Calculations on the (001) face of tetragonal intermetallic Co2Cu2Al in I4/mmm, No. 139 (14.2 Å film) with DFT-LDA (remark: doubtful: it includes the strain energy of another functional's geometry) yield a surface energy γ of 2.45 J/m^2.